compound; case; theory; remark; result
α-cristobalite SiO2(101) surface with a single-silanol density of 4.9 nm⁻²; "reaction O-Sn(NMe2)3* + O3 → O-Sn(NMe2)2(NMeCH2-OOOH)* (oxidant's insertion; following O-H* + Sn(NMe2)4 → O-Sn(NMe2)3* + HNMe2; the grafted Sn is bonded to one O of the surface), 1.63 nm² supercell"; rev-vdW-DF2//r2SCAN+rVV10; "not checked against measurements; an electron probably moves on adsorption; the surface has already gained unpaired spins"; pre-reaction adsorption energy, negative when bound -0.91 eV
otherwise Br-terminated Si(001)-(2×1); reaction Si2H6(g) → Si2H5* + H* (dissociative adsorption) at the two atoms of one dimer (bare Si and bare Si), 2.36 nm² supercell; HSE06-D3(BJ)//r2SCAN+rVV10; not checked against measurements; "pre-reaction adsorption energy, negative when bound -0.79 eV; ΔE_rxn from the separated reactants to the product -2.58 eV"